At the PBEsol level, TaNiGe [Pnma] shows a calculated energy band gap of 0.00 eV.

According to B1WC, CaAl2Se2Te2 [Cccm] has a calculated energy band gap of 2.94 eV.

According to LDA, PdFe2Cu2Ni2 [P-1] has a calculated energy band gap of 0.00 eV.

According to HSE06, a (100) film of Ba2Cu2O3 (about 13 Å thick (on the ordered crystal's own axes), with Ca for the outermost Ba) has a calculated energy band gap of 3.05 eV.

At the HSE06 level, the (100) face of Rb2NbO3F [I4mm] (4.0 Å thick film) shows a calculated energy band gap of 4.56 eV.

According to HSE12s, the (100) face of SrZn2AlSi [I4mm] (6.4 Å thick film) has a calculated energy band gap of 0.00 eV.

According to LDA, Ta2WB6 [R-3m] has a calculated energy band gap of 0.00 eV.

According to HSE06, the (100) face of ordered W0.75Mo0.25 [I4/mmm] (4.5 Å thick film) has a calculated energy band gap of 0.00 eV.

According to HSE06, TaPd2 [Fmmm] has a calculated energy band gap of 0.00 eV.

At the HSE06 level, the (11-20) face of TiNbMo [P3m1] (8.9 Å thick film) shows a calculated energy band gap of 0.00 eV.

According to HSE03, the (11-20) face of KNaGe2As2 [P3m1] (5.7 Å thick film) has a calculated energy band gap of 1.17 eV.

According to SG4, the (100) face of Mg6AgAl [I4/mmm] (4.5 Å thick film) has a calculated energy band gap of 0.00 eV.

At the LDA level, LaCr2P2 [I4/mmm] shows a calculated energy band gap of 0.00 eV.

At the HSE06 level, Ga6In2As7Sb [Cm] shows a calculated energy band gap of 0.76 eV.

According to HSE06, ordered Mg0.4Zn0.6Te [I-4m2] has a calculated energy band gap of 2.41 eV.

At the HLE16 level, RbHoS2 [R-3m] (remark: not the ground state) shows a calculated energy band gap of 0.17 eV.

At the r2SCAN level, a slab cut parallel to the (110) plane of Pd2AgGa (with a thickness of about 8 Å) shows a calculated energy band gap of 0.00 eV.

According to HSE06, the (010) face of Hg2ZnSeTe2 [Cm] (6.6 Å thick film) has a calculated energy band gap of 1.79 eV.

According to HSEsol, CdCo2F6 [P-31m] has a calculated energy band gap of 3.59 eV.

According to HSE06, InGe6Te8 [R-3] has a calculated energy band gap of 0.00 eV.

At the HSE06 level, the (100) face of AgPSe [Pnma] (18.4 Å thick film) shows a calculated energy band gap of 0.00 eV.

At the LDA level, Ag2GaAlO4 [I-4] shows a calculated energy band gap of 0.21 eV.

According to r2SCAN, Ru2Cu3Al5 [C2/m] has a calculated energy band gap of 0.00 eV.

At the HSE06 level, RaAgSF [P4/nmm] shows a calculated energy band gap of 2.25 eV.

At the HISS level, the (010) face of Ti2VSi3 [Amm2] (3.7 Å thick film) shows a calculated energy band gap of 0.00 eV.

According to HSE06, Ti4MoNi [P4/mmm] has a calculated energy band gap of 0.00 eV.

At the HSE06 level, the (001) surface of Cu4MnSe4 [I-42m] (22.2 Å film) shows a calculated energy band gap of 0.00 eV.

According to PBEsol+D3, the (110) face of AgZnTe2 [I-42d] (8.8 Å thick film) has a calculated energy band gap of 0.00 eV.

At the DD-RSH-CAM level, Li8SnGeO8 [Amm2] shows a calculated energy band gap of 7.08 eV.

According to PBEsol, ScZr2Ni2 [P4/mbm] has a calculated energy band gap of 0.00 eV.

At the PBEsol level, the (10-11) face of Ti2V2W3 [R-3m] (3.7 Å thick film) shows a calculated energy band gap of 0.00 eV.

At the HSE06 level, the (110) surface of Fe2Pd8Au [C2/m] (11.2 Å film) shows a calculated energy band gap of 0.00 eV.